Within RPBE at r²SCAN's lattice, Sr_Hf-Hᵢ in hafnium oxide (HfO₂) in No. 29 (charge -3, C1 symmetry, local vibrational mode: the highest of 3) is found to have a vibrational frequency in the harmonic approximation of 1475 cm-1. Within RPBE//rev-vdW-DF2, H loss from adsorbed CH₃OH to give CH₂OH* and H* on Ru(0001) after preadsorption of 1.9 C5H5 per nm² (1.59 nm² of surface per periodic cell) (remark: the clean surface's cell may differ in width) is found to have a change in transition-state energy from the clean surface, with both energies relative to the gas of 0.33 eV.